ThRu2 [Fd-3m], +2% biaxial strain in the (001) plane by r2SCAN (remark: doubtful: the average over energy may be far from the value at the Fermi level itself, and can even change the other way) -> average DOS within approximately ±0.2 eV of the Fermi level 1.161 states/eV per atom
CsLiSnN<sub>2</sub> [P-4m2, #115] by GW (G0W0 from PBE) -> calculated direct band gap 1.423 eV
LiBS<sub>2</sub> [R3m, #160], pressurized to 4 GPa by PW91 -> atomic volume 14.4 Å3/atom
InGa<sub>4</sub>N<sub>3</sub>As<sub>2</sub> [R3m, #160] by AM05 -> average DOS within approximately ±0.2 eV of the Fermi level 0.108 states/eV per atom